We ran r2SCAN meta-GGA on Si at the Σ3 (112)[1-10] symmetric tilt grain boundary (coherent twin) in bcc W (substitutional solute on the W site, 2.71 atoms nm⁻²) and found that its nearest-neighbour Si–W spacing (minimum) is 2.64 Å, its q_Bader(Si solute) is -0.42 e and its change in grain boundary normal expansion with respect to the clean boundary is -0.08 Å.